First-principles data

tetragonal Cs2MoOBr5 (#107) (+3% equibiaxial strain in (001), other strain components zero) was studied in PBEsol, where its magnetic moment equals 0.11 Bohr magnetons per atom.
rhombohedral ScSbS3 (#161) was studied in PBEsol (remark: without LO-TO splitting), where its highest-frequency Γ mode without LO–TO splitting equals 336 cm⁻¹.
Within r²SCAN-L, trigonal In4N2PAs (#156) is found to have a V/N of 21.1 Å³ per atom.
Within PET-OMat-S+D3(BJ) (machine-learned potential), rhombohedral Y2GeBr2 (#166) is found to have an elastic stiffness constant C44 of 10.35 GPa and a Poisson's ratio from the Hill-averaged bulk and shear moduli of 0.257.
orthorhombic TiMo3 (#63) (using the TiV3 cell parameters) was studied in r²SCAN, where its e-ph coupling constant equals 0.332 and its electron mean free path (EMFP) at room temperature equals 11.91 nm.
L21 HfPd2Sn (+1.6% equibiaxial strain in (001), other strain components zero) was studied in BEEF-vdW, where its DOS within ~0.2 eV of EF equals 0.421 states/eV per atom, its mean carrier speed at the Fermi energy equals 5.124 10⁵ m/s, its strain energy equals 7.558 meV/atom and its avg. in-plane stress (+ = tension) equals 4.062 GPa.
Within PET-OMAD-S (machine-learned potential), tetragonal Ga4P2BiSb (#115) is found to have a minimum optical phonon frequency ω_min at the Γ point (imaginary modes negative) of 41.13 cm⁻¹.
Within HSE06, tetragonal RhPt2Mg3 (#123) is found to have a formation enthalpy of -0.88 eV atom⁻¹.